- InGaZnO4 (amorphous, initially bare) after HBr adsorption to a surface coverage of 7.7 per square nanometer, removal of one surface atom as ZnBr2(g), lateral cell area of 1.16 nm²: RPBE//r²SCAN+rVV10 (remark: not checked against measurements; a rebuilt layer, which a real surface needn't reach; an upper bound; one patch of a glass that a learned potential made) minimum removal energy over the sites sampled, any ligands coming from the surface 0.63 eV
- amorphous SiO2 with 4.1 OH per nm², F atom (bonded to B; accepting 2 H bonds from O) of intact adsorbed BF3, coverage 0.69 per nm²: PBEsol ΔSCF on r²SCAN+rVV10 geometries (remark: not checked against measurements; one small patch, and a learned potential made the glass; the surface is metastable, as it has a lower form; at best metastable, as a reacted form is lower) F 1s CLS vs. B-bonded F in gas-phase BF3 -2.42 eV
- (111) slab in vacuum with 5 cation layers cut from bulk rhombohedral HfO2 (space group R3), indexed on a 5.1 × 5.1 × 5.1 Å cell, with 4 H2O taken up on each face per 44 Å² cell, faces named by its polarization as cut: r²SCAN+rVV10 (remark: not checked against measurements; the film left that phase as it relaxed, and what it became depends on the search) mean M–(μ_2-O) bond distance on the face with negative bound charge 2.04 Å, mean QTAIM charge of O coordinated by 2 cations at the negative-polarization surface -1.32 e, mean M–(μ_3-O) bond distance on the face with negative bound charge 2.10 Å, mean QTAIM charge of O coordinated by 3 cations at the negative-polarization surface -1.32 e, mean M–(μ_4-O) bond distance on the face with negative bound charge 2.20 Å, mean QTAIM charge of O coordinated by 4 cations at the negative-polarization surface -1.35 e
- an extra Mo atom in amorphous SiOCN with 11% H, mean over cells' lowest sites: r2SCAN (remark: not checked against measurements; the glass is a bond-switching model) trap level E_t − E_v (+2/+1) 0.98 eV, trap level E_t − E_v (+1/0) 2.06 eV